DFT results

- gas-phase dissociation AsMe → As + CH3: ωB97M-V//ωB97X-D3(BJ) (remark: not checked against measurements) bond cleavage energy at 0 K 2.40 eV
- removal of SiH3O from gaseous GeCl3(OSiH3) to leave GeCl3: r2SCAN-D4//ωB97X-D3(BJ) (remark: not checked against measurements) bond cleavage energy at 0 K 4.05 eV
- the gas-phase dissociation WO2(OiPr)2 → WO(OiPr)2 + O: ωB97M-V//ωB97X-D3(BJ) (remark: not checked against measurements) bond cleavage energy at 0 K 6.79 eV
- reaction BH2(AsH3)(g) → BH(AsH3)(g) + H(g): PBE0-D3(BJ)//ωB97X-D3(BJ) (remark: not checked against measurements; a ground state's spin is unsure; a species has a lower, rearranged form; the neutral has a lower form) bond cleavage energy at 0 K 4.13 eV
- reaction HfCl(OH)3(g) → Hf(OH)3(g) + Cl(g): ωB97M-V//ωB97X-D3(BJ) (remark: not checked against measurements) bond cleavage energy at 0 K 5.41 eV
- the gas-phase dissociation BMe(AsH3) → B(AsH3) + CH3: B2GP-PLYP-D3(BJ)//ωB97X-D3(BJ) (remark: not checked against measurements; a ground state's spin is unsure) bond cleavage energy at 0 K 3.69 eV
- the gas-phase dissociation GaH3(C2H4) → GaH2(C2H4) + H: PBE0-D3(BJ)//ωB97X-D3(BJ) (remark: not checked against measurements) bond cleavage energy at 0 K 2.74 eV
- gas-phase dissociation tBuCHO → tBu + HCO, parent molecule: 2,2-dimethylpropanal: r2SCAN-D4//ωB97X-D3(BJ) (remark: not checked against measurements) bond cleavage energy at 0 K 3.07 eV
- reaction SO(OH)2(g) → S(OH)2(g) + O(g), parent molecule: sulfurous acid: ωB97M-V//ωB97X-D3(BJ) (remark: not checked against measurements) bond cleavage energy at 0 K 4.92 eV
- reaction VOF3(g) → VF3(g) + O(g): PBE0-D3(BJ)//ωB97X-D3(BJ) (remark: not checked against measurements) bond cleavage energy at 0 K 5.30 eV
- gas-phase dissociation AlCl3(SMe2) → AlCl3 + Me2S: B2GP-PLYP-D3(BJ)//ωB97X-D3(BJ) (remark: not checked against measurements) bond cleavage energy at 0 K 1.31 eV
- reaction LaOBr(g) → LaO(g) + Br(g): r2SCAN-D4//ωB97X-D3(BJ) (remark: not checked against measurements) bond cleavage energy at 0 K 4.41 eV
- the gas-phase dissociation AlMe(acac) → Al(acac) + CH3, acac: acetylacetonato: ωB97M-V//ωB97X-D3(BJ) (remark: not checked against measurements) bond cleavage energy at 0 K 1.76 eV
- gas-phase dissociation BH3(SMe2) → BH3 + Me2S: CCSD(T)//ωB97X-D3(BJ) (remark: not checked against measurements) bond cleavage energy at 0 K 1.04 eV
- the gas-phase dissociation Sn(SiCl3)Cl3 → SnCl3 + SiCl3: ωB97M-V//ωB97X-D3(BJ) (remark: not checked against measurements) bond cleavage energy at 0 K 2.63 eV
- the gas-phase dissociation Si(SiMe3)Cl2 → SiCl2 + SiMe3: ωB97M-V//ωB97X-D3(BJ) (remark: not checked against measurements) bond cleavage energy at 0 K 1.69 eV
- the gas-phase dissociation V(NMe2)2 → V(NMe2) + NMe2: r2SCAN-D4//ωB97X-D3(BJ) (remark: not checked against measurements) bond cleavage energy at 0 K 3.12 eV
- gas-phase dissociation Ni(CO)3(PMe3) → Ni(CO)3 + PMe3: B2GP-PLYP-D3(BJ)//ωB97X-D3(BJ) (remark: not checked against measurements) bond cleavage energy at 0 K 2.03 eV
- gas-phase dissociation B(OMe) → B + OCH3: B2GP-PLYP-D3(BJ)//ωB97X-D3(BJ) (remark: not checked against measurements) bond cleavage energy at 0 K 6.22 eV
- gas-phase dissociation CH2FCH=CH2 → allyl + F, parent molecule: 3-fluoropropene, allyl: allyl radical: CCSD(T)//ωB97X-D3(BJ) (remark: not checked against measurements) bond cleavage energy at 0 K 4.14 eV
- gas-phase dissociation ZrCpCl2 → ZrCl2 + Cp: B2GP-PLYP-D3(BJ)//ωB97X-D3(BJ) (remark: not checked against measurements) bond cleavage energy at 0 K 4.93 eV
- reaction TeOBr2(g) → TeBr2(g) + O(g): B2GP-PLYP-D3(BJ)//ωB97X-D3(BJ) (remark: not checked against measurements) bond cleavage energy at 0 K 3.57 eV
- gas-phase dissociation Ir(hfac)(CO)2 → Ir(hfac)(CO) + CO, hfac: hexafluoroacetylacetonato: B2GP-PLYP-D3(BJ)//ωB97X-D3(BJ) (remark: not checked against measurements) bond cleavage energy at 0 K 3.18 eV
- reaction IrHF2(g) → IrF2(g) + H(g): B2GP-PLYP-D3(BJ)//ωB97X-D3(BJ) (remark: not checked against measurements) bond cleavage energy at 0 K 2.72 eV